DFT results

| Formula | Space group | Theory | ΔHf [eV per atom] |
|---|---|---|---|
| In₂CdSr₃ | P4/mmm | HSE | -0.41 |
| HgMgTe₂ | Pmn2₁ | GGA-PBEsol | -0.47 |